{"compound": "Ga/1H-WSe2 monolayer with one upper-face Se monovacancy (one Ga atom, no substrate)", "system": "at the transition state for passing through", "method": "r2SCAN+rVV10", "height relative to the layer mid-plane (negative below) [Å]": -0.61, "Bader charge of Ga [e]": 0.25, "atomic moment of gallium by Hirshfeld analysis [μ_B]": 0.03, "net spin moment [μ_B]": 1, "nearest-neighbour Ga–Se distance [Å]": 2.24, "nearest-neighbour Ga–W distance [Å]": 2.29}
{"compound": "Y adatom on a free-standing 1H-WS2 monolayer with a nearest-neighbour S divacancy in the top layer", "system": "at the transition state for passing through", "method": "r2SCAN+rVV10", "height relative to the layer mid-plane (negative below) [Å]": -0.14, "Bader charge of Y [e]": 1.54, "atomic moment of yttrium by Hirshfeld analysis [μ_B]": 0.08, "net spin moment [μ_B]": 1, "nearest-neighbour Y–S distance [Å]": 2.56, "nearest-neighbour Y–W distance [Å]": 2.62}
{"compound": "Ir/1H-MoSe2 monolayer with one upper-face Se monovacancy (one Ir atom, no substrate)", "system": "where it lands from above", "method": "r2SCAN+rVV10", "remark": "this method missed its lab check", "height relative to the layer mid-plane (negative below) [Å]": 1.60}
{"compound": "Pd adatom on a free-standing 1H-MoS2 monolayer with a nearest-neighbour S divacancy in the top layer", "system": "where it lands from below", "method": "r2SCAN+rVV10", "remark": "this method missed its lab check", "height relative to the layer mid-plane (negative below) [Å]": -2.82}
{"compound": "one Ni atom on free-standing monolayer 1H-MoS2 with one S vacancy in the upper face, at 4% biaxial tension", "system": "where it lands from below", "method": "r2SCAN+rVV10", "remark": "this method missed its lab check", "height relative to the layer mid-plane (negative below) [Å]": -2.43}
{"compound": "one tin atom on an unsupported GaS monolayer with one sulfur vacancy on the upper side", "system": "where it lands from below", "method": "r2SCAN+rVV10", "remark": "this method missed its lab check", "height relative to the layer mid-plane (negative below) [Å]": -4.36}
{"compound": "one Cd atom on free-standing monolayer 1H-WS2 with one S vacancy in the upper face", "system": "at the transition state for passing through", "method": "r2SCAN+rVV10", "height relative to the layer mid-plane (negative below) [Å]": -1.75, "Bader charge of Cd [e]": 0.64, "atomic moment of cadmium by Hirshfeld analysis [μ_B]": 0.00, "net spin moment [μ_B]": 0, "nearest-neighbour Cd–S distance [Å]": 2.24, "nearest-neighbour Cd–W distance [Å]": 2.68}
{"compound": "In/1H-MoS2 monolayer with one upper-face S monovacancy (one In atom, no substrate)", "system": "where it lands from above", "method": "r2SCAN+rVV10", "remark": "this method missed its lab check", "height relative to the layer mid-plane (negative below) [Å]": 2.88}
{"compound": "Ag/1T-HfS2 monolayer with one upper-face S monovacancy (one Ag atom, no substrate)", "system": "where it lands from above", "method": "r2SCAN+rVV10", "remark": "this method missed its lab check", "height relative to the layer mid-plane (negative below) [Å]": 1.76}
{"compound": "Ga/1T-TiS2 monolayer with one upper-face S monovacancy (one Ga atom, no substrate)", "system": "where it lands from above", "method": "r2SCAN+rVV10", "remark": "this method missed its lab check", "height relative to the layer mid-plane (negative below) [Å]": 3.21}
{"compound": "Ir/1H-NbS2 monolayer with one upper-face S monovacancy (one Ir atom, no substrate)", "system": "where it lands from below", "method": "rev-vdW-DF2", "remark": "the same calculation in r2SCAN+rVV10 missed its lab check", "height relative to the layer mid-plane (negative below) [Å]": -1.86}
{"compound": "one Sc atom on free-standing monolayer 1T-ZrS2 with one S vacancy in the upper face", "system": "at the transition state for passing through", "method": "r2SCAN+rVV10", "height relative to the layer mid-plane (negative below) [Å]": 0.71, "Bader charge of Sc [e]": 1.65, "atomic moment of scandium by Hirshfeld analysis [μ_B]": 0.00, "net spin moment [μ_B]": 1, "nearest-neighbour Sc–S distance [Å]": 2.43, "nearest-neighbour Sc–Zr distance [Å]": 2.92}
{"compound": "one Zn atom on free-standing monolayer 1H-WSe2 with one Se vacancy in the upper face", "system": "at its deepest site", "method": "r2SCAN+rVV10", "height relative to the layer mid-plane (negative below) [Å]": 1.70, "Bader charge of Zn [e]": 0.23, "atomic moment of zinc by Hirshfeld analysis [μ_B]": 0.23, "net spin moment [μ_B]": 2, "nearest-neighbour Zn–W distance [Å]": 2.60}